Calculated properties

According to r2SCAN+rVV10//rev-vdW-DF2, Ru(CO)4 adsorbed on Ru(0001) precovered with 7.9 NH per nm² (1.02 nm² cell) (remark: the same calculation in rev-vdW-DF2 missed its lab check on clean surfaces; a ligand is bound by another atom than usual; the layer rearranges into a higher form than its reference, and a lower one may exist) has an adsorption energy, with more negative values meaning stronger binding of -4.32 eV.
At the rev-vdW-DF2//r2SCAN+rVV10 level, SiMe3Cl adsorbed on bare amorphous Al2O3 (molecular adsorption, coverage 0.90 nm⁻²) (remark: not checked against measurements; one small patch, and a learned potential made the glass; at best metastable, as a reacted form is lower in r2SCAN+rVV10) shows an Ead (negative values indicate attraction to the surface) of -0.83 eV.
According to rev-vdW-DF2, chd adsorbed on Ir(111) precovered with 1.9 (EtCp) per nm² (1.61 nm² cell, chd: 1,3-cyclohexadiene) (remark: this method missed its lab check on clean surfaces) has an adsorption energy, with more negative values meaning stronger binding of -2.12 eV.
At the rev-vdW-DF2 level, AlH2(CH2CHCH2) on Al-terminated NiAl(100) (remark: this method missed its lab check; some starts fell apart, so it may be short-lived) shows an adsorption energy, with more negative values meaning stronger binding of -3.29 eV and an energy of formation from Al(s), CH4(g) and H2(g) of 0.81 eV.
At the HSE06-D3//r2SCAN+rVV10 level, W(NtBu)2(NMe2)2 adsorbed on bare GaAs(110) (molecular adsorption, coverage 0.55 nm⁻²) (remark: the same calculation in r2SCAN+rVV10 missed its lab check) shows an Ead (negative values indicate attraction to the surface) of -1.72 eV.
At the rev-vdW-DF2 level, Co(iPr-dad)2 adsorbed on Si-terminated CoSi2(111) precovered with 5.4 Cl per nm² (1.49 nm² cell, iPr-dad: 1,4-diisopropyl-1,4-diazabutadiene) (remark: this method missed its lab check on clean surfaces) shows an adsorption energy, with more negative values meaning stronger binding of -2.07 eV and a ΔE_ads relative to the clean surface (positive = weaker adsorption) of -0.57 eV.
According to ωB97M-V//r2SCAN+rVV10, SiMe4 adsorbed on bare rutile SnO2(110) (molecular adsorption, coverage 0.78 nm⁻²) (remark: not checked against measurements; depends on the slab's thickness) has an Ead (negative values indicate attraction to the surface) of -1.24 eV.
According to optB88-vdW//rev-vdW-DF2, MoI4 adsorbed on Mo(110) precovered with 3.6 C2H5 per nm² (1.12 nm² cell) (remark: the same calculation in rev-vdW-DF2 missed its lab check on clean surfaces; an adsorbed state may be short-lived; it may split as it lands) has an adsorption energy, with more negative values meaning stronger binding of -5.17 eV.
At the HSE06-D3//r2SCAN+rVV10 level, hexafluorobutadiene adsorbed on a free monolayer of WS2 (coverage 0.72 per nm², intact) (remark: not checked against measurements) shows an Ead (negative values indicate attraction to the surface) of -0.51 eV.
At the ωB97M-V//r2SCAN+rVV10 level, bare 4H-SiC(11-20) with adsorbed NH2 (molecular adsorption, coverage 0.93 nm⁻²) (remark: the same calculation in r2SCAN+rVV10 missed its lab check) shows an Ead (negative values indicate attraction to the surface) of -3.37 eV.
At the optB88-vdW//rev-vdW-DF2 level, CH3 adsorbed on the Si-terminated NbSi2(10-12) surface precovered with 9.8 Si atoms/nm² (slab area 1.53 × 10⁻¹⁴ cm² per cell) (remark: the same calculation in rev-vdW-DF2 missed its lab check on clean surfaces) shows an adsorption energy, with more negative values meaning stronger binding of -2.77 eV and a ΔE_ads relative to the clean surface (positive = weaker adsorption) of -0.29 eV.
At the RPBE-D3//r2SCAN+rVV10 level, CoCp(CO)2 adsorbed on Si(111), with one CH3 on each top Si atom (coverage 0.87 per nm², intact) (remark: not checked against measurements) shows an Ead (negative values indicate attraction to the surface) of -0.39 eV.
At the r2SCAN+rVV10//rev-vdW-DF2 level, Al(C2H5)3 on Me-amd-precovered Al/Sc-terminated Al3Sc(111) (2.5 Me-amd/nm²) (2.03 nm² cell, Me-amd: N,N'-dimethylacetamidinate) (remark: the same calculation in rev-vdW-DF2 missed its lab check on clean surfaces; the layer rearranges into a higher form than its reference, and a lower one may exist) shows an adsorption energy, with more negative values meaning stronger binding of -0.80 eV.
At the rev-vdW-DF2 level, SiF2I2/Ti5Si3(0001) with mixed Si/Ti termination (remark: this method missed its lab check; the program warned about an electronic state; an adsorbate has partly split) shows an adsorption energy, with more negative values meaning stronger binding of -2.69 eV and a formation energy ΔEf with respect to gaseous HF, SiH4, HI and H2 of -6.45 eV.
At the optB88-vdW//rev-vdW-DF2 level, atomic I adsorbed on Si-terminated C54-TiSi2(111) precovered with 4.4 CH3CH(CH3)O per nm² (1.36 nm² cell) (remark: the same calculation in rev-vdW-DF2 missed its lab check on clean surfaces; the surface itself rearranges; the layer rearranges into a higher form than its reference, and a lower one may exist; the layer has a lower arrangement that the search missed; the search may have missed a lower arrangement of the layer) shows an adsorption energy, with more negative values meaning stronger binding of -2.12 eV and a ΔE_ads relative to the clean surface (positive = weaker adsorption) of 0.32 eV.
At the optB88-vdW//rev-vdW-DF2 level, HN(CH3)2 adsorbate on Al/Cu-terminated θ-phase CuAl2(101) (remark: the same calculation in rev-vdW-DF2 missed its lab check) shows an adsorption energy, with more negative values meaning stronger binding of -1.16 eV and a formation energy E_f with respect to gaseous CH4, NH3 and H2 of 0.72 eV.